First-principles data

* kyanite (Al2SiO5) (P-1): DD-r2SCANH theoretical bandgap 9.91 eV; vs lab value: band gap = 9.4 eV (kyanite, 300 K, normal-incidence specular reflectance)
* CaCdSe₂ (P4̄m2), (210) surface plane: r2SCAN+rVV10 E_surf 0.57 J m-2
* Ca2Nb2O7 (Fd-3m): r2SCAN+rVV10 density 4.45 g cm⁻³, energy relative to the most stable decomposition products 41 meV/atom, atomization energy per atom 6.65 eV per atom; vs lab value: Ca2Nb2O7 (phase not stated): density = 4.496 g/cm³ (from XRD lattice parameters)
* Ba₂MgCu₂ (R3̄m): r2SCAN+rVV10 density 4.22 g cm⁻³, energy relative to the most stable decomposition products 69 meV/atom, atomization energy per atom 2.90 eV per atom, D(EF) 0.78 per eV per atom
* Ba₅(BO₃)₃Cl (C222₁), (011) surface plane: r²SCAN E_surf 0.76 J m-2
* LiMgCuAl (F4̄3m), (110) surface plane: r²SCAN E_surf 1.05 J m-2
* BaAg₂SiTe₄ (I222): r2SCAN+rVV10 shear elastic modulus 13 GPa, Young's modulus E 34 GPa
* lead bromide iodide (Pnma), (001) surface plane: r2SCAN+rVV10 E_surf 0.28 J m-2
* ZrVW (Imma), spin polarization neglected: r²SCAN V/N 17.4 Å3/atom
* LiGa₅ (P6/mmm), (101̄0) surface plane: r2SCAN+rVV10 (remark: perhaps lowered by a distortion) E_surf 0.30 J m-2
* Cr₂TiO₈ (C2/m): r2SCAN+rVV10 magnetic moment 0.00 μB/atom
* Sr7CdTi12O32 (Cm): HSE theoretical E_gap with SO coupling 4.44 eV, density 4.42 g cm⁻³, energy relative to the most stable decomposition products 29 meV/atom